Computed values

vdW-DF-cx gives a neutral Al interstitial in MgPtAl (Pnma, orthorhombic) (24-atom cell) a D(E) averaged from about 0.4 eV below to about 0.4 eV above EF of 0.319 states/eV per atom.
WC gives a neutral Ga vacancy defect (site 3 of 3) in Y2Ir3CoGa4 (P-4m2, tetragonal) (30-atom cell) a D(E) averaged from about 0.4 eV below to about 0.4 eV above EF of 0.604 states/eV per atom.
r²SCAN gives Co incorporated on the Mo sublattice in A15 Mo3Si (Pm-3n, cubic) (1 in 24) a D(E) averaged from about 0.4 eV below to about 0.4 eV above EF of 0.496 states/eV per atom, a degree of spin polarisation around EF of -0.94 %, a net spin magnetic moment per cell of 1.99 Bohr magnetons and a maximum local spin moment of 1.657 Bohr magnetons.
rev-vdW-DF2 predicts that Zn incorporated on the Ga sublattice in HfCuGaAl (Pmmm, orthorhombic) (1 in 8) has a D(E) averaged from about 0.4 eV below to about 0.4 eV above EF of 0.381 states/eV per atom.